Crystal	Space group	Theory	Polycrystalline longitudinal sound velocity [km s⁻¹]	Isotropic aggregate V<sub>S</sub> [km s⁻¹]	Elastic Debye temperature θ<sub>D</sub> [K]
ordered Sn<sub>0.1</sub>Si<sub>0.4</sub>Ge<sub>0.5</sub>	Cm	GFN1-xTB (tight binding)	5.446	2.940	339.1
Sn<sub>2</sub>Cu	Fm-3m	PBE	3.452	1.437	170.0